Simulation summary

Ge at the coincidence interface of Mo(110) with TiN(001), most stable site, one solute atom per 0.84 nm², matched at 12:10 surface cells, rotated by 26.2°, TiN strained by -1.9% and -4.1%
functional: DFT (r2SCAN)
remark: an idealized interface, with no sites tried inside the TiN
distance from the Ge solute to the nearest Mo atom: 2.48 Å
distance from the Ge solute to the nearest Ti atom: 2.55 Å
distance from the Ge solute to the nearest N atom: 3.39 Å
Bader partial charge of the Ge impurity atom: -0.99 e
Voronoi atomic volume of segregated Ge: 13.4 Å³